| Crystal | Symmetry | Case | Method | Remark | Result |
|---|---|---|---|---|---|
| In2GaAs3 | I-4m2, #119 | - | PET-OMat-S (machine-learned potential) | without LO-TO splitting | top optical phonon 229 cm⁻¹ |
| Li4NbCu3O8 | C2/m, #12 | (001) plane strained biaxially by +4.5% | PBEsol | - | spin polarisation near the Fermi level -0.16 %; mean in-plane stress, positive in tension 8.692 GPa |
| SrAl2HfO6 | P4/mmm, #123 | - | r2SCAN | - | volume 10.0 Å³ per atom |
| ScGe2SbTe5 | P3m1, #156 | - | rev-vdW-DF2 | - | hole mass (harmonic mean over directions) 0.135 m_e |
| LuInGa2O6 | P-3m1 | on the lattice of ScInGa2O6 | HSE06 | - | computed band gap 3.88 eV |
| Ba3Hf3Al2 | P-4m2, #115 | at 3 GPa | PBEsol | - | volume 25.9 Å³ per atom |
| cubic perovskite RbGeI3 | - | - | HSE06 | - | computed smallest direct gap 0.830 eV |
| V2PtNiSi4 | Pm, #6 | - | PBE | - | volume 14.3 Å³ per atom |